Q: What does HSE06 give for cubic SrCu3Ge4O12 in Im-3 (temperature: 300)?
A: The four-phonon scattering fraction for heat-carrying phonons at 300 K (BTE, HSE06) is 2.6 %.

Task: estimate the HSE06+D3 result for monoclinic VClF2 in C2/m (temperature: 300).
Answer: four-phonon scattering fraction for heat-carrying phonons at 300 K (BTE, HSE06) 13.2 % and phonon mean free path at 50% cumulative lattice thermal conductivity at 300 K (BTE, HSE06) 21.1 nm

Q: What does HSE06 give for cubic nickel oxide (NiO) in Fm-3m (temperature: 300)?
A: The four-phonon scattering fraction for heat-carrying phonons at 300 K (BTE, HSE06) is 9.0 % and the phonon mean free path at 50% cumulative lattice thermal conductivity at 300 K (BTE, HSE06) is 166.2 nm.

Q: What does HSE06 give for triclinic Ca2CuTeO6 in P-1 (temperature: 300)?
A: The four-phonon scattering fraction for heat-carrying phonons at 300 K (BTE, HSE06) is 18.6 % and the phonon mean free path at 50% cumulative lattice thermal conductivity at 300 K (BTE, HSE06) is 22.9 nm.

Task: estimate the HSE06 result for Cu3OF4 in C2/c (temperature: 300).
Answer: four-phonon scattering fraction for heat-carrying phonons at 300 K (BTE, HSE06) 14.8 % and phonon mean free path at 50% cumulative lattice thermal conductivity at 300 K (BTE, HSE06) 14.1 nm

Task: estimate the HSE06 result for rhombohedral UV(BO3)2 in R-3 (temperature: 300, grain: 50).
Answer: four-phonon scattering fraction for heat-carrying phonons at 300 K (BTE, HSE06) 5.5 %, phonon mean free path at 50% cumulative lattice thermal conductivity at 300 K (BTE, HSE06) 80.4 nm and bulk-normalised phonon thermal conductivity κph/κph,bulk at grain size d = 50 nm and T = 300 K (HSE06) 47 %

Q: What does HSE06 give for triclinic Tl2MgNiAl10F36 in P-1 (temperature: 300)?
A: The four-phonon scattering fraction for heat-carrying phonons at 300 K (BTE, HSE06) is 10.5 % and the phonon mean free path at 50% cumulative lattice thermal conductivity at 300 K (BTE, HSE06) is 2.4 nm.

Q: What does HSE06 give for CrF2 in P21/c (temperature: 300)?
A: The four-phonon scattering fraction for heat-carrying phonons at 300 K (BTE, HSE06) is 16.4 % and the phonon mean free path at 50% cumulative lattice thermal conductivity at 300 K (BTE, HSE06) is 8.7 nm.

Q: What does HSE06 give for monoclinic RbMn4O8 in Cm (temperature: 300)?
A: The four-phonon scattering fraction for heat-carrying phonons at 300 K (BTE, HSE06) is 7.7 % and the phonon mean free path at 50% cumulative lattice thermal conductivity at 300 K (BTE, HSE06) is 12.0 nm.

Task: estimate the HSE06 result for orthorhombic CuPd3O4 in Pmna (temperature: 300).
Answer: four-phonon scattering fraction for heat-carrying phonons at 300 K (BTE, HSE06) 6.5 % and phonon mean free path at 50% cumulative lattice thermal conductivity at 300 K (BTE, HSE06) 212.7 nm

Task: estimate the HSE06 result for rhombohedral MgNiO2 in R-3m (temperature: 300).
Answer: four-phonon scattering fraction for heat-carrying phonons at 300 K (BTE, HSE06) 6.1 % and phonon mean free path at 50% cumulative lattice thermal conductivity at 300 K (BTE, HSE06) 45.3 nm

Q: What does HSE06 give for 3R-cuprous chromite (temperature: 300, grain: 20)?
A: The four-phonon scattering fraction for heat-carrying phonons at 300 K (BTE, HSE06) is 9.6 % and the phonon mean free path at 50% cumulative lattice thermal conductivity at 300 K (BTE, HSE06) is 229.4 nm.

Task: estimate the HSE06 result for tetragonal SrCoN in P4/mmm (temperature: 300).
Answer: four-phonon scattering fraction for heat-carrying phonons at 300 K (BTE, HSE06) 11.1 % and phonon mean free path at 50% cumulative lattice thermal conductivity at 300 K (BTE, HSE06) 47.5 nm